Calculated properties

compound & symmetry & case & theory & result \\
\hline
Au4Pb2P3Sb & Cm & +2% uniaxial strain along [100] & DFT (PBEsol) & first-shell Au bond distance (max.) 2.927 Å; average strain perpendicular to the loading direction -0.608 % \\
Pd5AuSn2 & Amm2 & - & DFT (PBEsol) & first-shell Au bond distance (max.) 2.938 Å \\
AuCu3Sn4 & Pmma & -2% (001) biaxial strain & r2SCAN meta-GGA & first-shell Au bond distance (max.) 2.936 Å; (001) out-of-plane strain 2.447 % \\
InAuO & Cmme & -2% (100) biaxial strain & DFT (PBEsol) & first-shell Au bond distance (max.) 2.011 Å; (100) out-of-plane strain 2.711 % \\
AuZn2Sn2 & Ccc2 & -0.75% [010] uniaxial strain & DFT (PBE) & first-shell Au bond distance (max.) 2.886 Å; average strain perpendicular to the loading direction 0.293 % \\
AuSn8Sb & C222 & -0.8% (001) biaxial strain & r2SCAN meta-GGA & first-shell Au bond distance (max.) 2.932 Å; (001) out-of-plane strain 0.998 % \\
Au3Ag2Sn & C2/m & +1.2% (001) biaxial strain & DFT (PBEsol) & first-shell Au bond distance (max.) 3.090 Å; (001) out-of-plane strain -1.048 % \\
Au2AgSn & Amm2 & - & DFT (PBEsol) & first-shell Au bond distance (max.) 3.079 Å \\
AuInSn & Amm2 & -2% uniaxial strain along [001] & r2SCAN meta-GGA & first-shell Au bond distance (max.) 2.901 Å; average strain perpendicular to the loading direction 0.816 % \\
CoAuNi2Si4 & Pm & -3% (001) biaxial strain & DFT (PBEsol) & first-shell Au bond distance (max.) 2.809 Å; (001) out-of-plane strain 3.428 % \\
Pd2Au & Immm & - & DFT (PBEsol) & first-shell Au bond distance (max.) 2.793 Å \\
AuCuSnBi & P2/m & +0.8% uniaxial strain along [010] & DFT (PBE) & first-shell Au bond distance (max.) 2.966 Å \\